First-principles data

| Compound | Case | Theory | Remark | Si 2p binding energy minus its mean over interior atoms of the silicon without the defect [eV] | Initial-state (IS) core-level shift ΔEIS of Si 2p, with the mean binding energy inside the defect-free silicon taken as zero [eV] | Final-state component of the Si 2p CLS (vs. defect-free Si interior average) [eV] |
|---|---|---|---|---|---|---|
| SiO2 on (001) silicon under 1.5% in-plane biaxial compression | Si atom (bonded to 1 O at 1.66 Å and 3 Si at 2.28 to 2.54 Å; 1.3 Å from the defect's centre; 0.9 Å into the Si from the interface) at an O vacancy (charge 0; 0.4 Å into the Si from the interface) in a stack | PBEsol ΔSCF on HSE06 geometries | atoms' shifts narrowly missed their lab check; one small model of the interface; the frozen core made Si's shifts 12% too large in test molecules | 0.77 | 0.53 | 0.24 |